Computed values

Formula & Symmetry & Case & Method & Remark & Result \\
\hline
amorphous InGaZnO4 with 6.9 OH groups/nm² & - & Cl atom (in AlCl; bonded to Al; accepting an H bond from O) of the adsorbed product of the step O-H* + O-AlMeCl* → (O)2AlCl* + CH4 (earlier: AlMe2Cl monomer binds at O-H and loses Me as CH4), areal coverage of 0.86 per square nanometer & HSE06 ΔSCF on r²SCAN+rVV10 geometries & its lab check passed, but had no case like this; one small patch, and a learned potential made the glass; the surface is metastable, as it has a lower form; the product may have lower forms & Cl 2p3/2 BE (vs. E_vac of the adsorbate-free surface, one-point calibration to experiment) 203.36 eV \\
a-Ga2O3 & - & Ga atom (neighbours O at 1.83, 1.85, 1.86, 1.93 and 2.31 Å; nearest metal Ga at 2.94 Å; 1.93 Å from the defect) at an O vacancy (charge +2; the missing O was bonded to 3 Ga; nearest metals Ga at 1.9 Å, Ga at 2.2 Å, Ga at 2.9 Å, Ga at 3.0 Å and Ga at 3.2 Å) & LAK ΔSCF on r²SCAN geometries & not checked against measurements; a learned potential made the glass; includes a lasting rearrangement of the glass; without the cell's charged background, about 0.2 eV higher per unit of positive charge & core-electron binding energy shift ΔCEBE of Ga 2p from the Ga mean in the defect-free film 0.50 eV \\
elementary step AlHCl2* + * → AlCl2* + H* on Co(0001) & - & - & rev-vdW-DF2 & this method missed its lab check; no saddle, as the path falls straight to the products; the top lies below the separated reactants or products & highest energy on the proposed pathway, relative to the vapour-phase reactant -1.87 eV \\
wurtzite AlN & P63mc & B on Al's site next to O on N's site, charge 0, spin 1/2, about Cs symmetry, nucleus: N with 1 B at 1.59 Å and 3 Al at 1.92 Å, 1.59 Å from the atom with the most spin, mean of 2 alike & DD-PBE0 on HSE06 geometries & - & a_iso(¹⁴N) 12.4 MHz; dipolar hyperfine coupling T of ¹⁴N (A∥ = A_iso + 2T) 2.37 MHz; ¹⁴N nuclear quadrupole coupling constant 1.40 MHz; spin density integrated over the atom's Voronoi cell 0.051 electrons \\
quartz (silica) & P3221 & F_i-Hf_Si pair, net magnetization 1 μB (q = 0), 0 μB (q = -1), metastable geometry for q = 0 & DFT-r2SCAN & this method missed its lab check & (0/−) level relative to the valence band maximum 1.08 eV; (0/−) level's depth below the conduction band minimum 5.53 eV \\
GaAlSb2 & P-4m2 & Pt on Ga's site, an ordered alloy & r²SCAN+rVV10 & the spin is unsure; a lower state may be missing & number of unpaired electrons per defect of charge 0 1; Pt site-projected magnetic moment inside the PAW augmentation sphere, defect charge 0 0.24 μ_B \\
reaction SiH3CH3* → CH3* + SiH3* on Ni-terminated δ-Ni2Si(100) (axes b < a < c) precovered with 13.4 Si per nm² & - & in-plane cell area 1.05 nm² & RPBE//rev-vdW-DF2 & the surface itself rearranges; it binds differently on the clean surface; the clean surface's value is doubtful & transition-state destabilization relative to the clean surface, both energies referenced to the gas (positive = less stable) 1.82 eV \\
platinum (Pt) & Fm-3m & free-standing (111) nanofilm (thickness 1.13 nm), 5 atomic planes, ordered array of 7.5 H adatoms per nm² on the upper surface & r²SCAN on rescaled PBEsol geometries & this method missed its lab check on elements' work functions & electron work function W, mean of the top and bottom sides 5.69 eV \\
V2AlC & P63/mmc & In on C's site & optB86b-vdW on r²SCAN geometries & not checked against measurements & solution energy of In relative to bulk In and diamond 8.81 eV \\
clean Ge(100)-p(2×2) with buckled dimers & - & band of the skeletal bend at N bonded to two C and Ge (mixed with the skeletal bend at Ge bonded to three Ge and N; one mode per cell) at the reacting site after the step Hf(NEtMe)4 → Hf(NEtMe)3* + NEtMe*, in-plane cell area of 1.3 nm² & DFT-PBEsol & another conformer than in r2SCAN+rVV10; the product may have lower forms & harmonic frequency 352 cm-1 \\
bilayer ZnBr2 on PtSe2 (CdI2-type, parallel, AbC AbC) & - & stacking written from the bottom layer up, anion sites capitalized, lattice mismatch fully accommodated by strain & rev-vdW-DF2 & not checked against measurements & VBM energy with the top-side vacuum level set to zero -5.672 eV; conduction-band minimum (CBM) measured from the upper-surface vacuum level -4.322 eV \\
monoclinic Hf0.5Zr0.5O2 (P21/c) with Sr on 3.12% of its metal sites, 1.56% of its O sites vacant as charge compensation and an extra 1.56% vacant without it & - & σ = 0, single SQS configuration, Zr16Hf15SrO62 & DFT-r2SCAN & not checked against measurements & energy referenced to the polar Pca21 structure -37.4 meV per formula unit \\
4H-silicon carbide & - & Si_C-Mg_Si pair, 4H polytype, charge +1, spin 1/2, on the hexagonal site of Si and the quasi-cubic site of C, about Cs symmetry, nucleus: Si with 3 C at 1.86 to 1.89 Å and 1 Si at 2.47 Å, 2.47 Å from the atom with the most spin, mean of 2 alike & DD-PBE0 on HSE06 geometries & this charge is never the stable one; the isotropic part lacks core polarization & ²⁹Si isotropic hf coupling (Axx + Ayy + Azz)/3 -100 MHz; axial spin-dipolar term b of the ²⁹Si A-tensor (A∥ = a_iso + 2b) -22.5 MHz \\
CH3CH2I* → CH2CH2I* + H* on Mo(110) precovered with 2.9 (CH3)3CN/nm² & - & in-plane cell area 1.75 nm² & RPBE//rev-vdW-DF2 & not checked against measurements; an adsorbed state may be short-lived & reaction energy at infinite separation of the adsorbed species 0.01 eV \\
Al/Ru-terminated RuAl(110): AlH3(N(CH3)3)* -> AlH2(N(CH3)3)* + H* & - & - & rev-vdW-DF2 & this method puts whole depositions too far uphill & reaction energy at infinite separation of the adsorbed species -0.33 eV \\
an O vacancy near the interface of Al2SiO5 on GaN(0001) & - & 2.4 Å into the amorphous Al2SiO5 from interface 1, the Ga face, (0001), of GaN against Al2SiO5, total charge 0, reaction: Si-Si + H2 → Si-H + H-Si & HISS & one path at one site in one model; not checked against measurements & energy at the top of the minimum-energy path relative to the unreacted neutral site and isolated H2 1.94 eV; relative energy of the final state (zero: separated neutral site and H2 gas molecule) -1.11 eV \\
reaction Ni(tmeda)Cl2* → NiCl2* + tmeda* on Ni/Si-terminated NiSi(111) precovered with 7.8 Ni per nm² & - & 1.54 nm² cell, tmeda: tetramethylethylenediamine & harmonic transition-state theory on RPBE//rev-vdW-DF2 & an adsorbed state may be short-lived; it may split as it lands; the path may rise further; only an estimate, as no saddle converged; may be too fast, as any rise to the separated fragments isn't counted; may be bound too weakly, as this method favours another spin & log₁₀ of the forward rate constant kf (s⁻¹) at 200 °C 7.1; log₁₀ of the forward rate constant kf (s⁻¹) at 300 °C 8.0; log₁₀ of the forward rate constant kf (s⁻¹) at 400 °C 8.5 \\
luzonite-type Ga3AlAs4 & - & W_i center, ordered alloy & DD-RSH-CAM & a lower state may be missing; spin-orbit coupling matters here, and is left out; less sure for a partly filled d or f shell; this method missed its lab check & (2+/+) level relative to the valence band maximum 0.52 eV; (2+/+) level's depth below the conduction band minimum 1.37 eV; (+/0) level relative to the valence band maximum 0.98 eV; (+/0) level's depth below the conduction band minimum 0.91 eV \\
cristobalite-like GeSe2 & I-42d & Cd on Ge's site & DD-RSH-CAM & - & Cd–Se nearest-neighbour bond length for charge 0 2.49 angstrom; off-center displacement of Cd (charge state 0) 1.66 angstrom; Cd–Se nearest-neighbour bond length for charge -2 2.62 angstrom; off-center displacement of Cd (charge state -2) 0.03 angstrom \\
m-hafnium oxide & - & Y_Hf-Ti_Hf pair, charge -1, atom: O with 1 Ti at 1.82 Å, 1 Hf at 2.15 Å and 1 Y at 2.24 Å, 1.8 Å from the defect & r²SCAN ΔSCF & such values missed their lab check & O 1s binding energy shift with respect to the corresponding site in the pristine bulk -0.20 eV; O 1s core-level binding energy shift relative to the average over O sites in the perfect crystal -0.44 eV; initial-state O 1s binding-energy shift with respect to the corresponding site in the pristine crystal 0.10 eV; ΔEB(O 1s) due to final-state effects (vs. the same site in the pristine host) -0.30 eV \\
pseudomorphic Si0.5Ge0.5/Si(001) & - & Ge atom (bonded to 4 Si at 2.38 to 2.40 Å; 3.9 Å from the defect's centre; 0.7 Å into the Si0.5Ge0.5 from the interface) at a Si vacancy (charge 0; 2.0 Å into the Si from the interface) in a stack & DFT-HSE06 & one small model of the interface & IAO partial charge on Ge in the ground state -0.09 e \\
surface reaction Rh(hfac)(CO)2* -> Rh(hfac)(CO)* + CO* over the (211) facet of Rh precovered with 4.5 Si per nm² & - & 1.78 nm² cell, hfac: hexafluoroacetylacetonate & rev-vdW-DF2 & this method missed its lab check on clean surfaces' barriers; DFT didn't follow the whole path & activation barrier relative to the adsorbed reactant 0.22 eV; transition-state energy relative to the gas-phase reactant -3.18 eV \\
amorphous Ga-Zn-O with Ga:Zn = 1:2 & - & Zn atom (bonded to 4 O; 3.36 Å from the defect) at an O vacancy (charge 0; the missing O was bonded to 2 Ga and 1 Zn; nearest metals Zn at 1.5 Å, Ga at 1.9 Å, Ga at 2.4 Å, Zn at 3.2 Å and Zn at 3.4 Å) & DFT-r2SCAN & such values missed their lab check; a learned potential made the glass & electric quadrupole interaction constant C_Q(⁶⁷Zn) 19.5 MHz; η (EFG) 0.42 \\
single zirconium adatom at a close-packed step of Cu(100) & - & - & transition-state theory on r²SCAN+rVV10 & this method missed its lab check on barriers; the adatom is metastable, as it's lower once it enters or rearranges the surface & terrace hopping rate per path at 25 °C 27000 s⁻¹; terrace hopping rate per path at 100 °C 1.1e+06 s⁻¹; terrace hopping rate per path at 250 °C 7.5e+07 s⁻¹; terrace hopping rate per path at 400 °C 7.8e+08 s⁻¹ \\
α-Al2O3 & R-3c & Ni on Al's site, charge -2, spin 1/2, about C1 symmetry, nucleus: Al with 6 O at 1.81 to 2.07 Å, 2.76 Å from the atom with the most spin & DFT-HSE06 & - & spin density integrated over the atom's Voronoi cell 0.000 electrons \\
surface reaction NiCl2_ads + H_ads → NiCl_ads + HCl_ads on Al-terminated NiAl(100) & - & - & harmonic transition-state theory on rev-vdW-DF2 & this method missed its lab check on barriers; freeing the products takes more than this barrier; only an estimate, as no saddle converged; a reactant or product has no intact minimum & log10 of the site-normalized forward rate constant in s⁻¹ at unit coverages, 200 °C -8.7; log10 of the site-normalized forward rate constant in s⁻¹ at unit coverages, 300 °C -4.8; log10 of the site-normalized forward rate constant in s⁻¹ at unit coverages, 400 °C -2.0 \\
amorphous mixed oxide of indium, gallium and zinc in the atomic proportions 2:3:1 & - & Ga atom (bonded to 4 O; 3.35 Å from the defect) at interstitial H (charge -1; as a hydroxyl; nearest metals Zn at 2.4 Å, Zn at 2.5 Å, In at 2.6 Å, Ga at 2.9 Å and Ga at 3.3 Å) & HSE06 on r²SCAN geometries & such values missed their lab check; a learned potential made the glass; metals trap two of the electrons, and in HSE06 such forms are almost never as stable as charge +1; includes a lasting rearrangement of the glass & ⁷¹Ga C_Q 8.6 MHz \\
amorphous Ga-Zn-O with Ga:Zn = 1:1 & - & O atom (bonded to 2 Ga and 2 Zn; 2.97 Å from the defect) at interstitial H (charge -1; as a hydroxyl; nearest metals Zn at 2.4 Å, Zn at 2.5 Å, Ga at 2.6 Å, Ga at 2.7 Å and Zn at 2.7 Å) & LAK on r²SCAN geometries & such values missed their lab check; a learned potential made the glass; metals trap two of the electrons; includes a lasting rearrangement of the glass & ¹⁷O quadrupolar coupling constant C_Q 2.57 MHz \\
amorphous In-Zn-O with In:Zn = 1:2 & - & Zn atom (bonded to 5 O; 3.22 Å from the defect) at interstitial H (charge -1; as H on metal; nearest metals Zn at 1.9 Å, In at 1.9 Å, Zn at 1.9 Å, Zn at 3.2 Å and Zn at 3.2 Å) & HSE06 on r²SCAN geometries & such values missed their lab check; a learned potential made the glass; usually not the lowest form at this charge; includes a lasting rearrangement of the glass & electric quadrupole interaction constant C_Q(⁶⁷Zn) 17.5 MHz \\
gallium nitride (GaN) & - & Sc_Ga-As_N pair, charge +2, spin 1, about Cs symmetry, nucleus: Ga with 4 N at 1.92 to 1.97 Å, 5.01 Å from the atom with the most spin, mean of 2 alike & DFT-HSE06 & rough, as it's sensitive to the k-mesh; the isotropic part lacks core polarization & principal value of A(⁶⁹Ga) closest to zero -5.87 MHz; intermediate-magnitude principal value of the ⁶⁹Ga hyperfine tensor -13.0 MHz; ⁶⁹Ga A-tensor eigenvalue of largest magnitude -13.6 MHz \\
Ba4Ti3O10 (Ruddlesden-Popper) & - & (001) film, -2% biaxial, Fmm2, axes from the ideal Ruddlesden-Popper cell, labelled a ≤ b & r²SCAN+rVV10 & not checked against measurements & lattice constant a 3.935 angstrom; unit cell parameter b 3.935 angstrom; lattice constant c 29.534 angstrom; cell volume per formula unit 228.61 Å^3; ⟨B–X–B⟩ angle (B = octahedral cation, X = bridging anion) 178.3 degrees \\
O atom in an interstitial position near the boundary between orthorhombic Hf0.5Zr0.5O2(100) and amorphous SiO2 & - & in a-SiO2, 0.8 Å from interface 2, nearest neighbours 1 O + 1 Si (q = +2) and 1 Hf + 2 Si (q = -2) & HISS & one site in one model; includes a wider rearrangement of the stack; its rebonding leaves an atom further out short of a bond; the same calculation in HSE06 missed its lab check & effective correlation energy U for defect charge q = +1 0.13 eV \\